Calculations on an O atom (bonded to 2 In and 1 Ga; 2.37 Å from the defect) at interstitial H (charge -1; as a hydroxyl; nearest metals Zn at 2.5 Å, Ga at 2.5 Å, In at 2.7 Å, In at 2.8 Å and Ga at 3.0 Å) in amorphous In-Ga-Zn oxide (In:Ga:Zn = 3:2:1) with DFT (r2SCAN) (remark: not checked against measurements; a learned potential made the glass; metals trap two of the electrons, and in HSE06 such forms are almost never as stable as charge +1; without the cell's charged background, about 0.2 eV higher per unit of positive charge; with the core hole its sign may differ) yield an initial-state O 1s core-level binding energy shift relative to the O average in the defect-free film of -0.39 eV and an initial-state O 1s core-level binding energy shift relative to the same atom in the defect-free structure of -0.10 eV. With rev-vdW-DF2, we obtain for RhI on Rh(111) (remark: this method missed its lab check) a formation energy, ΔE_form, using solid Rh, HI gas and H2 gas as references of -0.76 eV. With HSE06 on r2SCAN+rVV10 geometries, we obtain for a freestanding (112)-oriented tetragonal Hf0.5Zr0.5O2 (P42/nmc) thin film with a thickness of 4 cation layers (indices defined for lattice constants 3.6, 3.6, 5.2 Å, hafnium and zirconium occupying alternate planes, nothing adsorbed) (remark: not checked against measurements; the film left that phase as it relaxed, and what it became depends on the search; the k-mesh can miss a band edge) an ionisation energy (mean of both faces) of 6.40 eV, an electron affinity referenced to the mean vacuum level of the two surfaces of 1.54 eV and a computed band gap (counting any surface states) of 4.9 eV. With r2SCAN-D4//ωB97X-D3(BJ), we obtain for gaseous Cu(acac)(PF3) (name: (acetylacetonato)(trifluorophosphine)copper) (remark: not checked against measurements) an adiabatic ionisation energy of 7.98 eV, an EA_adiab of 0.36 eV and a vertical detachment energy (VDE) of the anion of 2.82 eV. With r2SCAN+rVV10, we obtain for a free-standing rutile (P42/mnm) SnO2(101) slab with 6 cation layers (bare slab subjected to a biaxial strain of -2%) (remark: this method missed its lab check) a Δd_1,2/d_bulk (cation layers counted from the surface, average of both surfaces) of -1.7 %, a Δd_2,3/d_bulk (cation layers counted from the surface, average of both surfaces) of 0.5 % and a Δd_3,4/d_bulk (cation layers counted from the surface, average of both surfaces) of -0.3 %. Calculations on the reaction in which HCl cleaves the Nb–N bond of NbO(OH)2-NHNbO(OH)2, a model fragment of an oxidised niobium nitride surface, in an aqueous medium (3 additional explicit water molecules, 1 M preassociated etchant, incoming ligand binds to the metal first) with B3LYP-D4/C-PCM (remark: this method missed its lab check; rough, as its top isn't a saddle; the metal has fewer neighbors than in many solids, so may react far more easily than its film; the metal may hold too few waters; ωB97M-V's barriers on metals are below measured ones; forms with a further bridge, which can be much lower, were left out) yield a ΔG at 25 °C from the lower to the upper of the two points defining the ωB97M-V barrier of 19.8 kJ mol⁻¹. Calculations on MgCp2 adsorbed on chlorinated monoclinic HfO2(-111), with 2.3 terminal Cl and 6.9 bridging Cl per nm² (non-dissociative adsorption, θ = 0.76 nm⁻²) with r2SCAN+rVV10 yield a minimum non-bonding separation of adsorbate C from surface Cl of 3.31 Å. Calculations on SiH(CH3)2 adsorbed on Pt(111) with rev-vdW-DF2 (remark: some starts fell apart, so it may be short-lived) yield a minimum bond length from adsorbed-species silicon to surface platinum of 2.36 Å, an internal C-Si bond length of the adsorbate of 1.88 Å and an internal Si-H bond length of the adsorbate of 1.50 Å. With hybrid DFT (HSE06), we obtain for a TiN(001)/amorphous Ta2O5/TiN(001) MIM structure (int. 2) (remark: one small model of the interface; this method failed its lab check on electron barriers) an EF − E_VBM of the oxide of 3.96 eV. With r2SCAN + harmonic transition-state theory, we obtain for O migration by the interstitial mechanism in Ni3Si (space group Pm-3m) (remark: not checked against measurements) a base-10 logarithm of the diffusivity D (m²/s) at 100 °C of -18.8, a base-10 logarithm of the diffusivity D (m²/s) at 400 °C of -13.2, a base-10 logarithm of the diffusivity D (m²/s) at 800 °C of -10.6, a diffusion activation energy Q (from the slope of the Arrhenius plot at 400 °C) of 0.93 eV and a log₁₀ of the diffusivity prefactor in m²/s at 400 °C of -6.2. Calculations on N_O–N_O in InGaZnO4 (indium gallium zinc oxide) (space group P2/m) (Ga and Zn ordered in rows, charge +1, Ci but nearly C2h symmetry, atom: one of the defect's two N, with 1 N, 1 Ga and 2 Zn as neighbours) with DFT (r2SCAN) (remark: the defect has a further local mode, which wasn't calculated) yield a largest principal self-force constant with all other atoms frozen of 32.0 eV/Å², an on-site IFC (intermediate axis, other atoms fixed) of 20.8 eV/Å² and a self-force constant along the softest principal axis with the rest of the lattice frozen of 6.38 eV/Å². With transition-state theory on r2SCAN+rVV10, we obtain for the etch step (*O)2SiF2 + CH3F(g) → (*O)SiF3 + *OCH3 (CH3F breaking the Si-O back bond; once the site has reacted with 1 HF) on (101) surface of α-cristobalite SiO2 with a single-silanol density of 4.9 nm⁻² (computational cell spanning 1.63 nm² in the surface plane) (remark: this method missed its lab check on barriers) a log10(r/s⁻¹) for barrier crossing per vacant site from the gas at 1 Torr and 25 °C of -33.4, a log10(r/s⁻¹) for barrier crossing per vacant site from the gas at 1 Torr and 250 °C of -18.3, a log10(r/s⁻¹) for barrier crossing per vacant site from the gas at 1 Torr and 600 °C of -10.0, a log10 of the rate constant in s⁻¹ for reaction from the adsorbed state at 25 °C of -30.6, a log10 of the rate constant in s⁻¹ for reaction from the adsorbed state at 250 °C of -12.6 and a log10 of the rate constant in s⁻¹ for reaction from the adsorbed state at 600 °C of -3.0. Calculations on the reaction Zn(C2H5)F* → ZnF* + C2H5* on Ru(0001) with RPBE//rev-vdW-DF2 (remark: the saddle is mainly another motion than the bond's breaking) yield an energy barrier for the surface reaction from the adsorbed initial state of 0.39 eV and a transition-state level on the energy profile, with the gas-phase reactant as zero of -0.10 eV. With r2SCAN-D4//PBE0-D3(BJ), we obtain for the gas-phase reaction W(CO)5(OH2) → W(CO)5 + H2O (remark: this method missed its lab check) a bond dissociation enthalpy at 298 K of 89.8 kJ mol⁻¹. Calculations on the reaction AlH2(N(CH3)3)* → AlH(N(CH3)3)* + H* on Mo(110) with RPBE//rev-vdW-DF2 (remark: no saddle, as the path falls straight to the products; further bonds break past the saddle) yield a ΔE_max of the proposed path vs. adsorbed reactant of 0.06 eV. With r2SCAN ΔSCF, we obtain for H_i–C_O in corundum (aluminium oxide) (charge -1, atom: O with 4 Al at 1.80 to 2.08 Å, 2.6 Å from the defect) (remark: such values missed their lab check) a ΔEB(O 1s) relative to the perfect crystal of -0.87 eV, an initial-state O 1s binding-energy shift with respect to the pristine crystal of -0.79 eV and a final-state term of the O 1s CLS (referenced to the defect-free bulk) of -0.08 eV.